Simulation summary

With r2SCAN+rVV10, we obtain for NpSb3S6 [P21/m] an average Bader charge of Np of 1.88 e, an average Bader charge of Sb of 1.26 e and an average Bader charge of S of -0.94 e.
Calculations on Rb3K3SnI8 [R-3m] with r2SCAN+rVV10 yield an average Bader charge of Rb of 0.82 e, an average Bader charge of K of 0.83 e, an average Bader charge of Sn of 1.00 e and an average Bader charge of I of -0.74 e.
With r2SCAN+rVV10, we obtain for CH7N3O4S [P21/c] an average Bader charge of C of 1.85 e, an average Bader charge of H of 0.52 e, an average Bader charge of O of -1.40 e, an average Bader charge of N of -1.31 e and an average Bader charge of S of 4.04 e.
With r²SCAN, we obtain for Ti6RhPt5 [C2/m] an average Bader charge of Ti of 1.41 e, an average Bader charge of Rh of -1.10 e and an average Bader charge of Pt of -1.47 e.
Calculations on Ca3RuO6 [R-3] with r²SCAN yield an average Bader charge of Ca of 1.59 e, an average Bader charge of Ru of 2.27 e and an average Bader charge of O of -1.17 e.
Calculations on BiAuSnTe3 [P21/m] with r2SCAN+rVV10 yield an average Bader charge of Bi of 0.79 e, an average Bader charge of Au of -0.29 e, an average Bader charge of Sn of 0.75 e and an average Bader charge of Te of -0.42 e.
Calculations on C10H10N2O4 [P-1] with r2SCAN+rVV10 yield an average Bader charge of C of 0.61 e, an average Bader charge of H of 0.11 e, an average Bader charge of O of -1.17 e and an average Bader charge of N of -1.27 e.
With r²SCAN, we obtain for FePd6Al [Cmmm] an average Bader charge of Fe of 0.84 e, an average Bader charge of Pd of -0.46 e and an average Bader charge of Al of 1.90 e.
With r2SCAN+rVV10, we obtain for C7H13NO2S2 [P21] an average Bader charge of C of 0.32 e, an average Bader charge of H of 0.10 e, an average Bader charge of O of -1.24 e, an average Bader charge of N of -1.06 e and an average Bader charge of S of -0.02 e.
Calculations on SrAuZn2Si [I4mm] with r²SCAN yield an average Bader charge of Sr of 1.41 e, an average Bader charge of Au of -1.18 e, an average Bader charge of Zn of 0.18 e and an average Bader charge of Si of -0.57 e.
Calculations on Ni2PdSe2 [I4/mmm] with r²SCAN yield an average Bader charge of Ni of 0.40 e, an average Bader charge of Pd of -0.07 e and an average Bader charge of Se of -0.37 e.
Calculations on ZrSiAs2 [Pm] with r²SCAN yield an average Bader charge of Zr of 1.69 e, an average Bader charge of Si of 0.48 e and an average Bader charge of As of -1.08 e.
With r²SCAN, we obtain for ZrNi2Au [I-4m2] an average Bader charge of Zr of 1.68 e, an average Bader charge of Ni of -0.32 e and an average Bader charge of Au of -1.03 e.
With r2SCAN+U, we obtain for SrMn2(PO4)2 [P-1] an average Bader charge of Sr of 1.70 e, an average Bader charge of Mn of 1.59 e, an average Bader charge of P of 3.87 e and an average Bader charge of O of -1.58 e.
Calculations on Ca2AuGa5 [Cmcm] with r²SCAN yield an average Bader charge of Ca of 1.40 e, an average Bader charge of Au of -1.36 e and an average Bader charge of Ga of -0.29 e.
Calculations on YRhPd2B [P4/mmm] with r²SCAN yield an average Bader charge of Y of 1.83 e, an average Bader charge of Rh of -0.66 e, an average Bader charge of Pd of -0.57 e and an average Bader charge of B of -0.03 e.
With r²SCAN, we obtain for La4RhSn [C2/c] an average Bader charge of La of 0.96 e, an average Bader charge of Rh of -2.08 e and an average Bader charge of Sn of -1.75 e.
With r²SCAN, we obtain for SrSeO3 [P21/m] an average Bader charge of Sr of 1.69 e, an average Bader charge of Se of 1.99 e and an average Bader charge of O of -1.23 e.
Calculations on TiNb4B6 [Cmmm] with r²SCAN yield an average Bader charge of Ti of 1.55 e, an average Bader charge of Nb of 1.07 e and an average Bader charge of B of -0.97 e.
Calculations on 4H-AlN [P63mc] with r²SCAN yield an average Bader charge of Al of 2.48 e and an average Bader charge of N of -2.48 e.
Calculations on Hf2TiAl [Pmma] with r²SCAN yield an average Bader charge of Hf of 0.50 e, an average Bader charge of Ti of -0.24 e and an average Bader charge of Al of -0.76 e.
Calculations on Pb2O3 [Pnma] with r²SCAN yield an average Bader charge of Pb of 1.76 e and an average Bader charge of O of -1.18 e.
With r²SCAN, we obtain for Co5RuAl6 [Cmmm] an average Bader charge of Co of -1.84 e, an average Bader charge of Ru of -2.99 e and an average Bader charge of Al of 2.03 e.
With r2SCAN+rVV10, we obtain for BaPtP [P21/c] an average Bader charge of Ba of 1.32 e, an average Bader charge of Pt of -0.77 e and an average Bader charge of P of -0.54 e.